formula, system, method, remark, result
CCHCHCC on Al/Ir-terminated IrAl(110) with 15.6 preadsorbed Al atoms/nm², periodic surface cell of 1.02 square nanometres, rev-vdW-DF2, the surface itself rearranges, change in surface work function after adsorption -0.31 eV; maximum harmonic vibrational wavenumber of the adsorbate 3041 cm⁻¹
Al(iPr-amd)I adsorbed on Al-terminated NiAl(100), "iPr-amd: N,N'-diisopropylacetamidinate", rev-vdW-DF2, "some starts fell apart, so it may be short-lived", ΔΦ (after minus before adsorption) at one adsorbate per 1.49 nm² -0.26 eV; maximum harmonic vibrational wavenumber of the adsorbate 3053 cm⁻¹